Computed values

MgPbC₄N₄S₄ in I4̄, tetragonal by r2SCAN meta-GGA -> E_form -0.16 eV per atom
Na₂LiSb in F4̄3m, cubic by DFT (PBEsol) -> E_form -0.47 eV per atom
Nb₆SnBi in Pm3̄, cubic by vdW-DF3-opt1 -> E_form -0.10 eV per atom
K2TeO4 in I4/mmm by DFT-LDA (remark: doubtful: it includes the strain energy of another functional's geometry) -> E_form -1.75 eV per atom
ZrCuAg₂ in I4/mmm, tetragonal by HSE06 hybrid DFT -> E_form 0.07 eV per atom
Sr2ZnCd3Ge2Si2 in C2 by DFT-LDA (remark: doubtful: it includes the strain energy of another functional's geometry) -> E_form -0.31 eV per atom
K2CaTiS4 in P2/m by HSE06 hybrid DFT -> E_form -1.61 eV per atom
Ca₆Ni₃Pd₂Rh in Immm, orthorhombic by r2SCAN+rVV10 -> E_form -0.18 eV per atom
B₅NAs₄ in Imm2, orthorhombic by PET-OMat-S (machine-learned potential) -> E_form 0.05 eV per atom
Cs₂AgCl in Cmcm, orthorhombic by DFT-LDA -> E_form -1.12 eV per atom
BaCaAg4S4 in C2/m by MS-B86bl -> E_form -0.81 eV per atom
TiSn2Se6 in C2/m by HSE06 hybrid DFT (remark: doubtful: it includes the strain energy of another functional's geometry) -> E_form -0.63 eV per atom
Zr₃C in R3̄c, rhombohedral by DFT (PBEsol) -> E_form -0.43 eV per atom
Re₄S₄Te₃Se in R3m, rhombohedral by r2SCAN meta-GGA -> E_form -0.48 eV per atom
Sr3CaHg2Ge2 in P-4m2 by MACE-MPA-0 (machine-learned potential) -> E_form -0.56 eV per atom
Cs₂Na₂SeIBr in I4mm, tetragonal by DFT-LDA (remark: doubtful: it includes the strain energy of another functional's geometry) -> E_form -1.42 eV per atom
CaYNi2As2 in P-3m1 by r2SCAN meta-GGA -> E_form -1.06 eV per atom
Y₄Hf₃ZrAs₄ in C2/m, monoclinic by PET-OMat-S (machine-learned potential) -> E_form -0.95 eV per atom
Ti₄MoAl₃ in P4/mmm, tetragonal by DFT (PBEsol) -> E_form -0.33 eV per atom
ScRhPt2 in P4/mmm by r2SCAN+rVV10 -> E_form -0.99 eV per atom
Ti₂V₂Pt in I4/mmm, tetragonal by GAM -> E_form -0.35 eV per atom
Cd4Hg3S6Se in R3m by GAM -> E_form -0.31 eV per atom
In4AlN2As3 in R3m by PET-OMAD-S (machine-learned potential) -> E_form 0.06 eV per atom
ZnSb₂Se in R3m, rhombohedral by rVV10 -> E_form -0.23 eV per atom
CsAgPo in P4/nmm, tetragonal by PBEsol+D3(BJ)-ATM+SOC -> E_form -0.41 eV per atom
AgCo7 in P4/mmm by r2SCAN meta-GGA (remark: doubtful: two programs disagree under PBEsol) -> E_form 0.11 eV per atom
MgV₄InN₂ in P6̄m2, hexagonal by r2SCAN meta-GGA -> E_form -0.66 eV per atom
Cd4MnSe2Te3 in Imm2 by r2SCAN+rVV10 (remark: not the ground state; doubtful: it includes the strain energy of another functional's geometry) -> E_form -0.59 eV per atom
ZrAg₅ in Cmmm, orthorhombic by PET-OMat-S (machine-learned potential) -> E_form 0.03 eV per atom
Cs₂CaI₃Cl in Immm, orthorhombic by HSE06 hybrid DFT (remark: doubtful: it includes the strain energy of another functional's geometry) -> E_form -1.96 eV per atom
Hf₃S₄Te₂ in P3m1, trigonal by HSE06+D3(BJ) -> E_form -1.56 eV per atom
ordered TiGa₀.₅Al₀.₅ in Fm3̄m, cubic by MACE-MPA-0 (machine-learned potential) -> E_form -0.28 eV per atom